DFT results

HSE gives the orthorhombic Sc3Ga2N5(010) surface [Immm] (t_film = 6.7 Å) a surface energy γ of 1.07 J m⁻².
SevenNet-l3i5 (machine-learned potential) predicts that the monoclinic MgCoZn12(110) surface [C2/m] (t_film = 11.7 Å) has a surface energy γ of 0.75 J m⁻².
r²SCAN gives the orthorhombic TaW3Mo8(001) surface [Immm] (t_film = 9.4 Å) a surface energy γ of 3.60 J m⁻².
SevenNet-l3i5 (machine-learned potential) gives the orthorhombic IrF4(100) surface [Fdd2] (t_film = 14.0 Å) a surface energy γ of 0.48 J m⁻².
r²SCAN predicts that the (110) surface of Ti4Al5 [I4/mmm] (12.2 Å film) has a surface energy γ of 1.95 J m⁻².
BLYP+D3 gives the (100) surface of HgZnSe2 [Pna21] (3.6 Å film) (remark: doubtful: it includes the strain energy of another functional's geometry) a surface energy γ of 0.47 J m⁻².
HISS+SOC gives the rhombohedral SrIn2SnO6(11-20) surface [R-3] (t_film = 11.1 Å) (remark: doubtful: it includes the strain energy of another functional's geometry) a surface energy γ of 1.15 J m⁻².
LDA predicts that the tetragonal RhPdZnAl(110) surface [P4mm] (t_film = 10.7 Å) (remark: doubtful: it includes the strain energy of another functional's geometry) has a surface energy γ of 1.85 J m⁻².
rev-vdW-DF2 gives the tetragonal La3PtTe2(100) surface [I4/mmm] (t_film = 6.7 Å) (remark: doubtful: it includes the strain energy of another functional's geometry) a surface energy γ of 0.89 J m⁻².
HSE gives the (100) surface of Nb2WMo8 [C2/m] (7.8 Å film) (remark: doubtful: it includes the strain energy of another functional's geometry) a surface energy γ of 3.41 J m⁻².
GGA-PBEsol gives the rhombohedral CoPt4(10-11) surface [R-3m] (t_film = 7.1 Å) a surface energy γ of 2.23 J m⁻².
WC predicts that the (110) surface of RuCo4Ni [Amm2] (6.4 Å film) (remark: doubtful: it includes the strain energy of another functional's geometry) has a surface energy γ of 3.35 J m⁻².